According to r2SCAN+rVV10, Li4Zn2AlSbS8 (#5) has a density of 2.87 g/cm³ and a cohesive energy of 3.62 eV/atom. According to r2SCAN+U, AlIrV2O8 (#12) has a density of 5.32 g/cm³ and an energy above competing phases of 51 meV/atom. At the r2SCAN level, ZnGaAlTiN4 (#7) shows a density of 4.83 g/cm³, an energy above competing phases of 25 meV/atom and a cohesive energy of 5.05 eV/atom. At the PBEsol level, LiCaLuMgS4 (#10) shows a density of 4.01 g/cm³ and an energy above competing phases of 14 meV/atom. According to r2SCAN+D4, LiPt (P-6m2) has a density of 12.46 g/cm³ and a states at Fermi level of 0.279 per eV per atom. At the r2SCAN+rVV10 level, Ba3CoO5 (P4/ncc) shows a density of 6.00 g/cm³, an energy above competing phases of -19 meV/atom and a cohesive energy of 5.33 eV/atom. According to r2SCAN+rVV10, PbSn3(SO4)4F8 (#1) has a density of 4.73 g/cm³, an energy above competing phases of 66 meV/atom and a cohesive energy of 4.21 eV/atom. At the r2SCAN level, Pt2CuAl (#139) shows a density of 14.53 g/cm³, an energy above competing phases of -51 meV/atom, a cohesive energy of 5.46 eV/atom and a states at Fermi level of 0.23 per eV per atom. According to r2SCAN, Hf3TeO8 (#14) has a density of 8.84 g/cm³, an energy above competing phases of 31 meV/atom and a cohesive energy of 6.77 eV/atom. At the r2SCAN level, HfSn3O8 (#47) shows a density of 7.50 g/cm³ and a cohesive energy of 5.58 eV/atom. According to r2SCAN+rVV10, calcium peroxide (#58) has a density of 3.31 g/cm³ and a cohesive energy of 4.79 eV/atom. As measured, CaO2 (I4/mmm) has a density of 3.23 g/cm³. At the r2SCAN level, Hf3N (P6322) shows a density of 13.13 g/cm³, an energy above competing phases of -17 meV/atom, a cohesive energy of 7.02 eV/atom and a states at Fermi level of 0.24 per eV per atom.